With PBE, we obtain for hexagonal Mn₄Bi₃As [P6̄m2, hexagonal] a calculated VBM–CBM gap of 0.00 eV. With SevenNet-0 (machine-learned potential), we obtain for orthorhombic Pb₂SnTiO₆ [Pmm2, orthorhombic] a mean atomic volume of 13.8 A^3/atom. Calculations on K3MgCo2F9 [P4/mmm] with PBE+U yield a unit cell dimension a of 4.061 Å and a unit cell dimension c of 12.49 Å. Calculations on trigonal LiPtGaCl₆ [P3̄1c, trigonal] with r2SCAN yield a formation energy from the elements of -1.00 eV per atom. With LAK, we obtain for trigonal In₃NPAs [P3m1, trigonal] a calculated VBM–CBM gap of 0.00 eV. With PBE, we obtain for trigonal Sn₃STe₂ [P3m1, trigonal] (P3m1 ordering, 17% unlike pairs) a mean atomic volume of 30.0 A^3/atom. Calculations on Nb3MoRu5Co3 [Pmm2] (+2% uniaxial strain along [001]) with PBE yield a unit cell dimension a of 3.736 Å, a unit cell dimension b of 3.803 Å, a unit cell dimension c of 11.97 Å, a mass per unit volume of 10.32 g/cc, a nearest-neighbor distance averaged over all atoms of 2.643 Å and a distance from niobium to the closest atom in its first coordination shell of 2.588 Å. With PET-OMat-S (machine-learned potential), we obtain for monoclinic Ge₃Si₁₃ [Pm, monoclinic] (ε_biax = -1.5% in the (001) plane) a mean atomic volume of 20.5 A^3/atom.